First-principles data

r²SCAN+rVV10 run on wurtzite CdS (space group P6_3mc), C incorporated on the S sublattice (remark: the spin is unsure) finished: local magnetic moment on the C atom in charge state -1, within its PAW sphere = 0.34 Bohr magnetons